Simulation summary

intermetallic Mg₂AuRh [P4/mmm, No. 123] was studied in HISS+SOC, where its density of states within about 0.2 eV of the Fermi level equals 0.184 states/eV per atom.